When an As_Si-F_i pair in alpha-quartz SiO2 (P3_221) (charge +1, spin 1/2, about C1 symmetry, nucleus: Si with 4 O at 1.60 to 1.65 Å, 2.57 Å from the atom with the most spin) is calculated with PBEsol on HSE06 geometries (remark: the isotropic part lacks core polarization), the isotropic hyperfine interaction with the ²⁹Si nucleus is 12.8 MHz and the anisotropic HF interaction constant b for ²⁹Si (defined by A∥ = a + 2b) is -0.76 MHz.
When an Au_Si-F_i pair in diamond cubic Si (charge +1, spin 1/2, about Cs symmetry, nucleus: Si with 4 Si at 2.34 to 2.35 Å, 3.72 Å from the atom with the most spin) is calculated with PBEsol on HSE06 geometries (remark: the isotropic part lacks core polarization), the isotropic hyperfine interaction with the ²⁹Si nucleus is -32.4 MHz and the anisotropic HF interaction constant b for ²⁹Si (defined by A∥ = a + 2b) is -6.08 MHz.